A S dopant on an As site (S_As) (site 1 of 2) in In₆P₂As₃Sb (Pmm2) (substitution level 1/6) was studied in vdW-DF3-opt2, where its calculated occupied-unoccupied gap equals 0.000 eV.
Within hybrid DFT (HSE06), a TaW₄Mo₄(100) slab (I4/mmm) (9.5 Å thick layer) (remark: doubtful) is found to have a density of states within about 0.2 eV of the Fermi energy of 0.549 states/eV per atom.
Sr₃Sn₅ (Cmcm) was studied in TM, where its density of states within about 0.4 eV of the Fermi energy equals 0.410 states/eV per atom.
Within MACE-MPA-0 (machine-learned potential), a ZrCuGa(112̄0) slab (P6̄m2) (10.4 Å thick layer) is found to have a specific surface energy of 1.60 J/m².
Ti3Pd3Si2Ge (P-6) was studied in PET-MAD-S 1.6 (machine-learned potential), where its formation enthalpy equals -0.80 eV per atom.
FePt₂Ni (P4/mmm) was studied in OFR2, where its density of states within about 0.4 eV of the Fermi energy equals 0.832 states/eV per atom, its spin polarisation in the vicinity of the Fermi level equals -52.44 % and its highest spin moment of any atom equals 3.242 μB.
An Au dopant on a Co site (Au_Co) (10-fold site) in NiCo₂Ge₂ (Pmma) (substitution level 1/12) was studied in DFT (PBEsol), where its ΔE_sub equals 1.55 eV.
Se3S (P1) was studied in HSE06+D3(BJ), where its hole effective mass (harmonic mean over directions) equals 0.781 m0.
Within hybrid DFT (HSE06), a Eu₂RuH₆(110) slab (Fm3̄m) (7.8 Å thick layer) is found to have a highest spin moment of any atom of 6.862 μB.
Within DFT (PBEsol), an As dopant on a Ti site (As_Ti) in B11 TiAu (substitution level 1/16) is found to have a ΔE_sub of 0.85 eV.
Within r2SCAN+rVV10, a neutral Zn vacancy defect (v_Zn) (site 2 of 6) in BePbZn₆S₈ (Cm) (32-atom supercell, elemental reference states) is found to have a defect formation energy of 3.50 eV.
A Te dopant on a Se site (Te_Se) (site 1 of 3) in TaW₃S₂Se₆ (Pmm2) (substitution level 1/12) was studied in hybrid DFT (HSE06) (remark: doubtful: it includes the strain energy of another functional's geometry), where its ΔE_sub equals 0.80 eV.